Simulation summary

When the reaction O-Co(C5H5)* + H2 → O-CoH* + CpH (co-reactant's ligand exchange; following O-H* + CoCp2 → O-Co(C5H5)* + CpH; the grafted Co is bonded to one O and one OH of the surface) on α-cristobalite SiO2(101) with 4.9 single silanols per nm² (1.63 nm² cell) is calculated with r2SCAN+rVV10 (remark: not checked against measurements; its electronic state is in doubt; the reference surface isn't in its lowest form), the adsorption energy of the reactant before it reacts (negative values mean binding) is -0.42 eV, the overall reaction energy, from separated reactants to separated products is 1.28 eV and the energy of the adsorbed products relative to the separated reactants, before desorption is 0.14 eV.
When the etch step (*Ge)2GeBr2 + Br(g) → (*Ge)GeBr3 + *Ge• (Br• breaking the Ge-Ge back bond; once the site has reacted with 1 Br2) on Ge(100)-(2×1):Br with one Br on each dimer atom (cell area 1.28 nm²) is calculated with r2SCAN+rVV10 (remark: not checked against measurements; includes the strain of a crowded layer; one ligand starts as a bridge to another atom; without the halogen atom's spin-orbit coupling), the ΔE_ads before reaction (negative if bound) is -0.51 eV.